Calculated properties

1. monoclinic scandium orthovanadate [P2/c], P = 12 GPa: r2SCAN lowest optical-branch frequency at the BZ center (negative for an imaginary mode) 167.7 cm⁻¹, ⟨ε$_∞$⟩ 6.175, directionally averaged long-wavelength refractive index 2.485